Simulation summary

ZnCo2Lu2 in Cmmm / r2SCAN+DMFT at 600 K with a fixed double counting, paramagnetic, with an assumed rate for phonons (remark: with mostly assumed scattering) / resistivity at 600 K by DMFT: 52.1 μΩ cm / paramagnet's Seebeck coefficient at 600 K by DMFT: -21 μV/K
La2S3 in Pnma / AMSET (on r2SCAN's bands) / mobility of electrons in the photodiode: 46.5 cm²/(V s) / mobility of holes in the photodiode: 14.0 cm²/(V s)
SnTiCa2Si2O10 in P-1, temperature: 300, mass of: Sn, mass: 300.0 / Boltzmann equation in r2SCAN, with Sn's mass set to 300 / share of the lattice thermal conductivity that is tunnelling between modes at 300 K by the Boltzmann equation in r2SCAN, with one element's mass changed: 19.00 % / share of the heat-carrying phonons' scattering that is by four-phonon collisions at 300 K by the Boltzmann equation in r2SCAN, with one element's mass changed: 19.0 % / free path beyond which half of the heat is carried at 300 K by the Boltzmann equation in r2SCAN, with one element's mass changed: 22.2 nm / lattice thermal conductivity along a at 300 K by the Boltzmann equation in r2SCAN, with one element's mass changed: 2.58 W/(m K) / lattice thermal conductivity along b at 300 K by the Boltzmann equation in r2SCAN, with one element's mass changed: 2.75 W/(m K) / lattice thermal conductivity along c at 300 K by the Boltzmann equation in r2SCAN, with one element's mass changed: 2.38 W/(m K)
ilmenite-type TiZnO3 in R-3 / Boltzmann equation in r2SCAN / share of the lattice thermal conductivity that is tunnelling between modes at 300 K by the Boltzmann equation in r2SCAN: 9.06 % / ratio of the best direction's lattice thermal conductivity to the worst's at 300 K by the Boltzmann equation in r2SCAN: 1.22 / lattice thermal conductivity in its worst direction at 300 K by the Boltzmann equation in r2SCAN: 5.35 W/(m K) / mean width of the phonons, as a share of their frequency, at 300 K by the Boltzmann equation in r2SCAN: 3.19 % / mean lattice thermal conductivity in r2SCAN at 300 K: 6.15 W/(m K)
CoZr4N2 in Cmcm, (0 2 1) facet / r²SCAN / surface energy: 2.22 J/m2
Y3GaTe2 in Immm / Boltzmann equation in r2SCAN (remark: without scattering by electrons; metallic, and in good metals electrons carry most of the heat; the lattice part leaves out scattering by electrons, so may be too high) / ratio of the best direction's lattice thermal conductivity to the worst's at 300 K by the Boltzmann equation in r2SCAN: 1.30 / lattice thermal conductivity in its worst direction at 300 K by the Boltzmann equation in r2SCAN: 11.89 W/(m K) / mean lattice thermal conductivity at 300 K by the Boltzmann equation in r2SCAN: 13.41 W/(m K) / mean lattice thermal conductivity in r2SCAN at 300 K in grains of 20 nm: 5.15 W/(m K)
inverse spinel MgGa2O4 in Imma / r2SCAN+rVV10 / theoretical least direct gap: 3.46 eV
RbCO in I4/mmm / r²SCAN / electronic permittivity by r2SCAN: 2.67
Ag6TeO8 in R-3 / r2SCAN+rVV10 / net magnetic moment: 0.00 μB/atom
YScO3 in Pnma, temperature: 300 / Boltzmann equation in PBEsol / mean lattice thermal conductivity at 300 K by the Boltzmann equation in PBEsol: 3.04 W/(m K) / lattice thermal conductivity in its worst direction at 300 K by the Boltzmann equation in PBEsol: 3.02 W/(m K) / ratio of the best direction's lattice thermal conductivity to the worst's at 300 K by the Boltzmann equation in PBEsol: 1.01 / mean width of the phonons, as a share of their frequency, at 300 K by the Boltzmann equation in PBEsol: 4.06 % / share of the lattice thermal conductivity that is tunnelling between modes at 300 K by the Boltzmann equation in PBEsol: 19.90 %; vs observed: YScO3 (cubic sesquioxide, Ia-3): thermal conductivity = 4.1 W/(m K) (single crystal, undoped)
orthorhombic HfCaO3 in Pnma / r2SCAN, of the electrons alone, at long wavelengths / birefringence: 0.017 / refractive index: 2.021
tetragonal Cr2CuO4 in I4_1/amd, temperature: 300, mass of: Cu, mass: 16.0 / Boltzmann equation in r2SCAN+U, with Cu's mass set to 16 (remark: without scattering by spins) / lattice thermal conductivity along b at 300 K by the Boltzmann equation in r2SCAN+U, with one element's mass changed: 11.79 W/(m K) / lattice thermal conductivity along c at 300 K by the Boltzmann equation in r2SCAN+U, with one element's mass changed: 10.11 W/(m K)